With r2SCAN+rVV10, we obtain for ordered Cd0.75Zn0.25Te (I-42m) a density of 5.73 g/cm3, an energy relative to the most stable decomposition products of 3 meV per atom and an energy of cohesion of 2.46 eV/atom.

With r2SCAN, against HSE06's band edges, we obtain for gallium in an interstitial position (Ga(i)) in Sr3MoO6 (R-3) an energy separation between the deepest defect level and the nearest band edge of 1.35 eV.

Calculations on carbon in an interstitial position (C(i)) in Co13Pt3 (P-6m2) with r2SCAN yield an interstitial carbon binding energy of -1.13 eV, an excess volume of the cell with one added C atom over the pristine cell of 5.0 Å3 and a net cell magnetic moment change ΔM for one added C atom of -1.33 μ_B.

With PBEsol, we obtain for a (101)-oriented surface of tetragonal pentamolybdenum trisilicide (I4/mcm) an E_surf of 2.6 J/m2.